Compound & Space group & Case & Theory & Remark & Result \\
\hline
beta-Si3N4 & - & Ge_Si–O_N pair, charge 0, spin 1/2, on the N site with 3 Si at a mean 1.73 Å, about Cs symmetry, nucleus: N with 2 Si at 1.72 Å and 1 Ge at 1.84 Å, 1.84 Å from the atom with the most spin & HSE06 & this charge is never the stable one & ¹⁴N Fermi contact hyperfine constant 12.4 MHz; axial part b of the ¹⁴N hyperfine interaction (A∥ = a_iso + 2b) 7.73 MHz; CQ(¹⁴N) -1.97 MHz; quadrupolar asymmetry parameter ηQ 0.26; Voronoi spin population of the atom 0.134 electrons; s-orbital spin population in the atom's PAW sphere 0.006 electrons \\
gas-phase reaction e + Si(O)H2 → Si(O)H⁺ + H + 2e with rearrangement of the fragment ion & - & - & PBE0-D3(BJ)//ωB97X-D3(BJ) & not checked against measurements & 0 K thermochemical limit for the reaction 9.72 eV \\
aqueous-phase scission of the germanium–silicon bond in Ge(SiH3)(OH)2-SiH3 (a molecular model for SiGe) by the HF2⁻ ion & - & 2 extra explicit H2O, [etchant] = 1 M, associative alternative to the lowest pathway found & r²SCAN-D4/SMD//B3LYP-D4 & this method missed its lab check; ωB97M-V's barriers for Ge and SiGe are far above those from measured etch rates & Δ‡G at 25 °C (greatest increase from the reactants or any preceding local minimum) 125.4 kJ mol⁻¹ \\
interstitial O2 molecule in a-InGaZnO of composition In:Ga:Zn = 1:1:4 & - & - & HSE06 (relaxed in HSE06) & a learned potential made the glass; not checked against measurements, and a related check on crystals missed & s.d. of the 0/-2 charge transition level (CTL) among sites beside voids 0.12 eV; s.d. of the 0/-1 charge transition level (CTL) among sites beside voids 0.15 eV; s.d. of the -1/-2 charge transition level (CTL) among sites beside voids 0.23 eV \\
a-InGaZnO4 (6.9 OH/nm²) & - & surface O atom (bonded to 2 Zn, and to B of the adsorbate; accepting an H bond from O; 1.2 Å below the adsorbate-free surface's top heavy atom) beside intact adsorbed BCl3, adsorbate coverage of 0.86 per nm² & HSE06 ΔSCF on r²SCAN+rVV10 geometries & its lab check passed, but had no case like this; one small patch, and a learned potential made the glass; the surface is metastable, as it has a lower form; a bond of the surface opens & binding energy Eb of the oxygen 1s level with respect to the vacuum level of the surface without adsorbates (calibrated to one measured line) 535.98 eV; O 1s core-level shift with respect to the substrate line 1.45 eV \\
aqueous-phase [W(OH)4(H2O)2] & - & distorted octahedral, triplet & ωB97M-V/SMD//B3LYP-D4 with no outer waters & - & IAO-derived charge on the tungsten atom 1.73 e; mean IAO fragment charge per hydroxido ligand -0.51 e; average IAO charge per water ligand 0.16 e; most positive H atomic charge (IAO) 0.438 e; atomic spin population of tungsten 1.84 \\
otherwise H-terminated Si(110) & - & band of the antisymmetric N-H stretch of NH2 bonded to Si (one mode per cell) at the reacting site after the step NH3(g) → NH2* + H* (at two bonded surface atoms (bare Si and bare Si)), 1.3 nm² surface cell & PBEsol & not checked against measurements; the product may have lower forms; rough, from few k-points & integrated IR absorption intensity per cell, summed over both in-plane polarisations 78 km/mol \\
MoSi2 & I4/mmm & randomly distributed Si_Mo substitutional defects, concentration 17% on the molybdenum sublattice, 5.8 per 100 sites overall & PBEsol & - & minimum Mo–Mo nearest-neighbor distance 3.09 Å; minimum interatomic distance r_min for Mo-Si pairs 2.51 Å; minimum Si–Si nearest-neighbor distance 2.36 Å \\
the reaction [NiCl2]2(g) + 4 Si2Cl6(g) → Ni2Si(s) + 7 SiCl4(g) & - & - & rev-vdW-DF2 & this method missed its lab check, putting depositions too far uphill & reaction energy from total electronic energies -6.71 eV; Gibbs free energy of reaction at 200 °C and 1 bar partial pressure of each gas -7.35 eV; Gibbs free energy of reaction at 300 °C and 1 bar partial pressure of each gas -7.46 eV; Gibbs free energy of reaction at 400 °C and 1 bar partial pressure of each gas -7.55 eV \\
aqueous-phase [Ge(OH)4] & - & tetrahedral coordination, spin singlet & ωB97M-V/SMD//B3LYP-D4 with no outer waters & - & HOMO level -11.522 eV; lowest unoccupied molecular orbital (LUMO) energy (state may be diffuse) 0.445 eV; continuum-model energy of solvation -80.2 kJ mol⁻¹; dipole moment 0.01 D \\
interstitial O in a stack of amorphous Al2O3 between TaN(001) electrodes with 4.8 more O per nm² & - & 8.8 Å from the electrode's outer plane at interface 2, in the amorphous Al2O3, 8.0×10¹³ per cm² & LAK & one site in one model; includes a wider rearrangement of the stack; a lone defect's would differ; only one void was searched; not checked against measurements & defect formation energy for electrons exchanged with the electrode Fermi level, with respect to O2 molecules -2.66 eV \\
Pt & Fm-3m & free-standing 3.05 nm thick (110) film, 22 atomic layers, 300 K, current along [1-10] & r²SCAN on rescaled PBEsol geometries & not checked against measurements & ballistic conductance per unit width 72.1 G₀/nm; ballistic conductance normalised to cross-sectional area 1.82 ×10¹⁵ S/m²; ballistic conductance per unit area relative to bulk 0.896; conductivity relative to bulk at the same constant relaxation time 0.767 \\
aqueous-phase [Ti(C5H7O2)(OH)3(H2O)] & - & distorted octahedral, singlet, ligand bound by 2 carbonyl O; ligand, in any protonation state: acetylacetonate & ωB97M-V/SMD//B3LYP-D4 with no outer waters & - & HOMO level -9.065 eV; lowest unoccupied molecular orbital (LUMO) energy (state may be diffuse) 0.179 eV; continuum-model energy of solvation -111.0 kJ mol⁻¹; dipole moment 12.32 D \\
cubic perovskite SrTiO3 & - & Hf_Sr center & DD-RSH-CAM & - & luminescence band width at 300 K for capture of a hole by the defect with charge +1 0.75 eV \\
gas-phase dissociative electron attachment e⁻ + NiF(dmamp) → NiF + dmamp⁻ & - & dmamp: 1-dimethylamino-2-methyl-2-propoxo & PBE0-D3(BJ)//ωB97X-D3(BJ) & not checked against measurements & 0 K thermochemical limit for the reaction 2.80 eV \\
alpha-quartz SiO2 & P3221 & interstitial H, charge 0, spin 1/2, about C2 symmetry, nucleus: Si with 4 O at 1.61 Å, 3.62 Å from the atom with the most spin, mean of 2 alike & HSE06 & this charge is never the stable one; the isotropic part lacks core polarization & smallest-magnitude principal value of the ²⁹Si hyperfine tensor -2.15 MHz; ²⁹Si hyperfine parameter A2 (principal values ordered by magnitude) -2.67 MHz; silicon-29 hyperfine interaction along the principal axis of strongest coupling -3.71 MHz \\